DFT results

DFT-r2SCAN predicts that MnNi3Ge2 (space group P63/mmc) has a distance between the nearest nickel and germanium atoms of 2.33 Å and a distance between the nearest manganese and nickel atoms of 2.66 Å.
DFT-r2SCAN gives Fe₃Ni₃Pt₂ (space group Pmmm) a distance between the nearest iron and nickel atoms of 2.57 Å, a distance between nearest nickel atoms of 2.58 Å, a distance between the nearest nickel and platinum atoms of 2.59 Å and a distance between nearest iron atoms of 2.60 Å.
r2SCAN+rVV10 gives LiUI₆ (space group P3̄1m) a distance between the nearest uranium and iodine atoms of 2.92 Å and a distance between the nearest lithium and iodine atoms of 2.95 Å.
DFT-r2SCAN gives strontium niobium oxynitride (space group Ima2) a distance between the nearest niobium and oxygen atoms of 1.94 Å, a distance between the nearest niobium and nitrogen atoms of 1.96 Å and a distance between the nearest strontium and oxygen atoms of 2.57 Å.
DFT-r2SCAN predicts that BaMg2(PO4)2 (space group R-3) has a distance between the nearest phosphorus and oxygen atoms of 1.51 Å, a distance between the nearest magnesium and oxygen atoms of 2.05 Å and a distance between the nearest barium and oxygen atoms of 2.87 Å.
DFT-r2SCAN gives SrCa₂Ni (space group C2/m) a distance between nearest nickel atoms of 2.34 Å, a distance between the nearest calcium and nickel atoms of 2.93 Å and a distance between the nearest strontium and nickel atoms of 3.76 Å.
r2SCAN+rVV10 predicts that Ba₂Sn₂As₂P (space group C2/m) has a distance between the nearest tin and phosphorus atoms of 2.57 Å, a distance between the nearest tin and arsenic atoms of 2.71 Å and a distance between the nearest barium and phosphorus atoms of 3.24 Å.
DFT-r2SCAN predicts that strontium carbonate (space group C2/m) has a distance between the nearest carbon and oxygen atoms of 1.27 Å and a distance between the nearest strontium and oxygen atoms of 2.43 Å.
r2SCAN+rVV10 gives Ba₆PN₂F₃ (space group C2/m) a distance between the nearest barium and nitrogen atoms of 2.73 Å, a distance between the nearest barium and fluorine atoms of 2.76 Å and a distance between the nearest barium and phosphorus atoms of 3.07 Å.
DFT-r2SCAN predicts that KLi₄AlO₄ (space group P2₁/c) has a distance between the nearest aluminum and oxygen atoms of 1.74 Å, a distance between the nearest lithium and oxygen atoms of 1.83 Å and a distance between the nearest potassium and oxygen atoms of 2.83 Å.
DFT-r2SCAN predicts that Cu₂MnAlSe₄ (space group I4̄) has a distance between the nearest aluminum and selenium atoms of 2.40 Å, a distance between the nearest copper and selenium atoms of 2.41 Å and a distance between the nearest manganese and selenium atoms of 2.49 Å.
r2SCAN+rVV10 gives TlAuSnS₃ (space group P2₁/m) a distance between the nearest gold and sulfur atoms of 2.31 Å, a distance between the nearest tin and sulfur atoms of 2.48 Å and a distance between the nearest thallium and sulfur atoms of 3.09 Å.
DFT-r2SCAN gives Sc₂TaFe (space group P4mm) a distance between the nearest tantalum and iron atoms of 2.59 Å, a distance between the nearest scandium and iron atoms of 2.80 Å and a distance between the nearest scandium and tantalum atoms of 3.01 Å.
DFT-r2SCAN gives SrMgAg4Zn2 (space group R-3m) a distance between the nearest magnesium and silver atoms of 2.61 Å, a distance between the nearest silver and zinc atoms of 2.70 Å and a distance between the nearest strontium and silver atoms of 3.27 Å.
r2SCAN+rVV10 gives ordered InI₀.₈Cl₀.₂ (space group I4) a distance between the nearest indium and chlorine atoms of 2.71 Å and a distance between the nearest indium and iodine atoms of 3.33 Å.
DFT-r2SCAN predicts that Sc₂NbMn₅B₂ (space group P4/mbm) has a distance between the nearest manganese and boron atoms of 2.18 Å, a distance between the nearest niobium and manganese atoms of 2.66 Å and a distance between the nearest scandium and boron atoms of 2.69 Å.
DFT-r2SCAN gives ordered Hf₀.₅Ti₀.₅As (space group P6₃mc) a distance between the nearest titanium and arsenic atoms of 2.54 Å and a distance between the nearest hafnium and arsenic atoms of 2.65 Å.
DFT-r2SCAN gives Li₄Ce₃YSe₈ (space group R3̄m) a distance between the nearest lithium and selenium atoms of 2.88 Å, a distance between the nearest yttrium and selenium atoms of 2.89 Å and a distance between the nearest cerium and selenium atoms of 2.96 Å.
DFT-r2SCAN predicts that La2CoN2 (space group I4/mmm) has a distance between the nearest cobalt and nitrogen atoms of 1.82 Å and a distance between the nearest lanthanum and nitrogen atoms of 2.45 Å.
DFT-r2SCAN predicts that In₉Ga₂Bi (space group P4/mmm) has a distance between the nearest indium and gallium atoms of 3.17 Å, a distance between nearest indium atoms of 3.20 Å and a distance between the nearest indium and bismuth atoms of 3.38 Å.
DFT-r2SCAN gives low-temperature Mn₄Al₁₁ a distance between the nearest manganese and aluminum atoms of 2.42 Å.
DFT-r2SCAN gives Sc₃InP (space group Pm3̄m) a distance between the nearest scandium and phosphorus atoms of 2.44 Å and a distance between the nearest scandium and indium atoms of 3.45 Å.
r2SCAN+rVV10 gives Ba2PH (space group P21/c) a distance between the nearest barium and hydrogen atoms of 2.66 Å and a distance between the nearest barium and phosphorus atoms of 3.23 Å.
DFT-r2SCAN gives Nb₄VW₃ (space group Pmmm) a distance between the nearest niobium and tungsten atoms of 2.76 Å and a distance between the nearest niobium and vanadium atoms of 2.79 Å.
r2SCAN+U predicts that Mn₃Cr₅O₁₆ (space group Cm) has a distance between the nearest chromium and oxygen atoms of 1.85 Å and a distance between the nearest manganese and oxygen atoms of 1.87 Å.
DFT-r2SCAN gives Y₂NiCuC (space group P4/mmm) a distance between the nearest nickel and carbon atoms of 1.81 Å, a distance between the nearest yttrium and carbon atoms of 2.47 Å and a distance between the nearest yttrium and copper atoms of 3.06 Å.
r2SCAN+rVV10 gives Tl(NO₃)₃·3H₂O (space group R3̄) a distance between the nearest hydrogen and oxygen atoms of 0.98 Å, a distance between the nearest nitrogen and oxygen atoms of 1.24 Å and a distance between the nearest thallium and oxygen atoms of 2.30 Å.
DFT-r2SCAN gives YIrIn₂ (space group Cmcm) a distance between the nearest iridium and indium atoms of 2.76 Å and a distance between the nearest yttrium and iridium atoms of 2.98 Å.
DFT-r2SCAN predicts that SrRhCuSb₂ (space group P4/nmm) has a distance between the nearest rhodium and antimony atoms of 2.62 Å, a distance between the nearest copper and antimony atoms of 2.69 Å and a distance between the nearest strontium and antimony atoms of 3.44 Å.
r2SCAN+rVV10 gives Au₂GaAlSe₄ (space group I4̄) a distance between the nearest aluminum and selenium atoms of 2.40 Å, a distance between the nearest gallium and selenium atoms of 2.42 Å and a distance between the nearest gold and selenium atoms of 2.60 Å.
DFT-r2SCAN predicts that Ni₁₄CuIn (space group Amm2) has a distance between nearest nickel atoms of 2.43 Å, a distance between the nearest nickel and copper atoms of 2.49 Å and a distance between the nearest nickel and indium atoms of 2.50 Å.
r2SCAN+rVV10 gives KLaHgBr₆ (space group P3̄1c) a distance between the nearest mercury and bromine atoms of 2.82 Å, a distance between the nearest lanthanum and bromine atoms of 2.95 Å and a distance between the nearest potassium and bromine atoms of 3.23 Å.